[r²SCAN] wurtzite GaN (P6₃mc), B_Ga, net charge 0 e (remark: such values missed their lab check): initial-state N 1s binding-energy shift from the perfect crystal (mean over 4 atoms 1.7 Å from the defect's centre) = 0.21 eV, initial-state N 1s binding-energy shift from the perfect crystal (one atom 3.3 Å from the defect's centre) = -0.15 eV
[r²SCAN] beta-Si₃N₄, Se_N, defect charge +1, N site with CN = 3, host d(N–Si) = 1.73–1.74 Å (remark: such values missed their lab check): initial-state N 1s binding-energy shift from the perfect crystal (mean over 2 atoms 2.7 Å from the defect's centre) = 0.51 eV, initial-state N 1s binding-energy shift from the perfect crystal (mean over 2 atoms 2.9 Å from the defect's centre) = 0.41 eV, initial-state N 1s binding-energy shift from the perfect crystal (mean over 2 atoms 3.0 Å from the defect's centre) = 0.61 eV, initial-state N 1s binding-energy shift from the perfect crystal (one atom 3.1 Å from the defect's centre) = 0.61 eV, initial-state N 1s binding-energy shift from the perfect crystal (mean over 2 atoms 3.4 Å from the defect's centre) = 0.69 eV, initial-state N 1s binding-energy shift from the perfect crystal (one atom 4.4 Å from the defect's centre) = 1.60 eV
[r²SCAN] wurtzite AlN, Mg_Al, net charge -1 e (remark: such values missed their lab check): initial-state N 1s binding-energy shift from the perfect crystal (mean over 3 atoms 2.0 Å from the defect's centre) = -1.20 eV, initial-state N 1s binding-energy shift from the perfect crystal (one atom 2.1 Å from the defect's centre) = -1.08 eV, initial-state N 1s binding-energy shift from the perfect crystal (one atom 3.1 Å from the defect's centre) = -0.41 eV
[r²SCAN] c-BN, C_B, net charge -1 e (remark: such values missed their lab check): initial-state N 1s binding-energy shift from the perfect crystal (one atom 1.5 Å from the defect's centre, the lower in value of 2 sorts there) = 0.00 eV, initial-state N 1s binding-energy shift from the perfect crystal (mean over 2 atoms 1.5 Å from the defect's centre, the higher in value of 2 sorts there) = 0.43 eV, initial-state N 1s binding-energy shift from the perfect crystal (one atom 2.4 Å from the defect's centre) = -2.91 eV, initial-state N 1s binding-energy shift from the perfect crystal (mean over 2 atoms 2.5 Å from the defect's centre, the lower in value of 2 sorts there) = -0.61 eV, initial-state N 1s binding-energy shift from the perfect crystal (one atom 2.5 Å from the defect's centre, the higher in value of 2 sorts there) = -0.43 eV, initial-state N 1s binding-energy shift from the perfect crystal (one atom 3.6 Å from the defect's centre) = -2.30 eV
[r²SCAN] sinoite (Si₂N₂O), V_O-V_Si complex, net charge -2 e (remark: such values missed their lab check): initial-state N 1s binding-energy shift from the perfect crystal (one atom 2.2 Å from the defect's centre, the lower in value of 2 sorts there) = -3.91 eV, initial-state N 1s binding-energy shift from the perfect crystal (one atom 2.2 Å from the defect's centre, the higher in value of 2 sorts there) = -3.81 eV, initial-state N 1s binding-energy shift from the perfect crystal (one atom 2.3 Å from the defect's centre) = -3.88 eV, initial-state N 1s binding-energy shift from the perfect crystal (one atom 3.3 Å from the defect's centre, the lower in value of 2 sorts there) = -1.74 eV, initial-state N 1s binding-energy shift from the perfect crystal (mean over 2 atoms 3.3 Å from the defect's centre, the higher in value of 2 sorts there) = 0.23 eV, initial-state N 1s binding-energy shift from the perfect crystal (one atom 3.5 Å from the defect's centre, the lower in value of 2 sorts there) = -1.89 eV